Calculated properties

According to DFT (r2SCAN), Ba3Sr2Ca7 [P2/m] has a heat of formation of 0.1 eV/atom.
According to DFT (r2SCAN), monoclinic Eu2Os2Si2B [C2/m, monoclinic] has a heat of formation of -0.6 eV/atom.